First-principles data

## Ta3Zn3N (Fd-3m), neutral Ta vacancy, Ta-rich
DFT (r2SCAN) results
defect formation energy (no ionic relaxation): 2.72 eV
change in net magnetisation: 0.0 Bohr magnetons

## filled beta-Mn-type Mo3Pd2N, neutral N vacancy, N-rich
DFT (r2SCAN) results
defect formation energy (no ionic relaxation): 2.92 eV
change in net magnetisation: 0.0 Bohr magnetons